substitutional N at the O site in a-InGaZnO with In:Ga:Zn = 5:1:3, O site, bond lengths before defect formation: 1.79 Å to Ga, 1.88 Å to Zn, 2.10 Å to In, εF at CBM, vs. ½N2 and ½O2 | HSE06 hybrid DFT (remark: a learned potential made the glass; not checked against measurements, and a related check on crystals missed; one site in one model) | ΔEf (charge +1): 4.74 eV | ΔEf (charge -1): 4.87 eV